According to r²SCAN, the strontium aluminum germanide SrAlGe (No. 187) has a real relative permittivity (n² − k²) at 633 nm of 9.3 and an Im(ε) at 633 nm of 6.3.
At the r2SCAN+rVV10 level, ordered La3SiTe1.5S0.5 (No. 12) shows a real relative permittivity (n² − k²) at 633 nm of 5.2 and an Im(ε) at 633 nm of 6.3.
According to r²SCAN, the Ca-Au compound Ca2Au7 (No. 63) has a real relative permittivity (n² − k²) at 633 nm of -12 and an Im(ε) at 633 nm of 14.
At the r²SCAN level, the Mg-Au-Zn-Sn compound MgAu4Zn2Sn (No. 166) shows a real relative permittivity (n² − k²) at 633 nm of -23 and an Im(ε) at 633 nm of 14.